{"compound": "GaAgSeSO8", "space_group": "C2/m, no. 12", "system": "C2/m chemical order, 100% hetero-pairs", "method": "DFT (LDA)", "remark": "doubtful", "hole effective mass m_h* harmonically averaged over directions [m_0]": 4.678}